Task: estimate the ωB97M(2) with measured sublimation enthalpies result for the reaction Rh(acac)3(g) + 9/2 N2H4(g) → Rh(s) + 9 HCN(g) + 6 CO(g) + 15 H2(g) (acac: acetylacetonate) (remark: the same calculation in ωB97M-V missed its lab check).
Answer: ΔHr at 298 K 12.84 eV

Task: estimate the CCSD(T) with measured sublimation enthalpies result for the reaction MoO2Cl2(g) + 2/9 (CH3)3CNH2(g) → Mo(s) + 8/9 CO2(g) + 1/9 N2(g) + 2 HCl(g) + 2/9 H2O(g).
Answer: ΔHr at 298 K 0.48 eV